Simulation summary

Task: estimate the LC-ωPBE result for Si_2O≡Si dangling bond near the Si(001)/HfO₂ interface (0.4 Å into the Si from interface 1, the upper (001) face of Si against HfO2, total charge 0, reaction: Si• + H2S → Si-SH + H) (remark: one path at one site in one model; the bonds that change differ from those named; the released atom ends up bonded, not free; not checked against measurements).
Answer: relative energy of the transition state (zero: separated neutral dangling bond and H₂S gas molecule) 1.10 eV and EFS − E(DB⁰) − E(H₂S, gas) 0.42 eV

Q: What does r²SCAN+rVV10 give for a Ga DB backed by three N atoms near the interface of SiO₂ with the polar faces of GaN (0.7 Å into the GaN from interface 1, the Ga face, (0001), of GaN against SiO2, total charge 0, reaction: among the atoms of Ga• + H2S, a step that breaks Ga-O, Ga-O and S-H and forms Ga-H and Ga-S) (remark: one path at one site in one model; a more direct path may be much lower; the top is that of the reactants' approach, before the bond breaks; not checked against measurements)?
A: The relative energy of the transition state (zero: separated neutral dangling bond and H₂S gas molecule) is 0.80 eV.